compound, system, functional, remark, result
reduced-density amorphous InGaZnO4 (ρ = 5.53 g cm⁻³), "O atom (bonded to 2 In and 2 Zn; 3.79 Å from the defect) at interstitial H (charge -1; as a hydroxyl; nearest metals Zn at 2.3 Å, In at 2.6 Å, Zn at 2.9 Å, In at 2.9 Å and Ga at 2.9 Å)", DFT (r2SCAN), "such values missed their lab check; a learned potential made the glass; metals trap two of the electrons, and in HSE06 such forms are almost never as stable as charge +1", ¹⁷O QCC (C_Q) 1.89 MHz; η (EFG) 0.25
amorphous InGaZnO_x (In/Ga/Zn molar ratio 1/3/2), "O atom (bonded to 1 Ga and 2 Zn; 2.76 Å from the defect) at an O vacancy (charge +2; the missing O was bonded to 1 In, 1 Ga and 1 Zn; nearest metals Zn at 2.4 Å, In at 2.9 Å, Ga at 3.2 Å, Ga at 3.3 Å and Ga at 3.4 Å)", HSE06 on r2SCAN geometries, such values missed their lab check; a learned potential made the glass, ¹⁷O QCC (C_Q) -5.08 MHz
amorphous InGaZnO_x (In/Ga/Zn molar ratio 5/1/3), "O atom (bonded to 3 In and 1 Zn; 3.77 Å from the defect) at an O vacancy holding one H (charge -1; as H on metal; the missing O was bonded to 1 Ga and 2 Zn; nearest metals In at 1.6 Å, In at 1.8 Å, Zn at 1.9 Å, Zn at 3.5 Å and In at 3.6 Å)", LAK on r2SCAN geometries, "such values missed their lab check; a learned potential made the glass; it may ionize in a larger cell; metals trap two of the electrons, and in HSE06 such forms are almost never as stable as charge +1", ¹⁷O QCC (C_Q) 1.12 MHz
In2O3 in the amorphous phase, "O atom (bonded to 3 In at 2.12 to 2.16 Å), quenched structure 3, no defects", LAK on r2SCAN geometries, such values missed their lab check; a learned potential made the glass, ¹⁷O QCC (C_Q) 2.46 MHz
amorphous In-Ga oxide (In:Ga = 2:1), "O atom (bonded to 2 In and 1 Ga at 1.85 to 2.15 Å) (the higher in coupling of 2 such), defect-free, quenched sample 2", HSE06 on r2SCAN geometries, such values missed their lab check; a learned potential made the glass, ¹⁷O QCC (C_Q) 6.13 MHz